compound & space group & system & functional & remark & result \\
\hline
HfPt$_4$Ni$_3$ intermetallic & C2/m & - & r2SCAN+rVV10 & - & largest atomic spin magnetic moment 0.972 μB \\
scandium titanium boride Sc$_2$TiB$_6$ & P6/mmm & (10$\bar{1}$0) slab, 18.5 Å film & hybrid DFT (HSE06) & doubtful: it includes the strain energy of another functional's geometry & surface formation energy 3.19 J/m^2 \\
barium vanadium ruthenium oxide BaVRuO$_6$ & P312 & (11$\bar{2}$0) slab, 7.7 Å film & hybrid DFT (HSE06) & not the ground state & electron affinity (EA) 4.22 eV \\
magnesium manganese oxide MgMn$_5$O$_8$ & I$\bar{4}$m2 & Mn-site Re (site 1 of 2), 1 in 10 & DFT (r2SCAN) & not the ground state; doubtful & net spin magnetisation per cell 38 μB; largest atomic spin magnetic moment 4.455 μB \\